Simulation summary

LuRh3In2 (space group P-3m1, No. 164) by DFT-r2SCAN → bulk modulus 159 GPa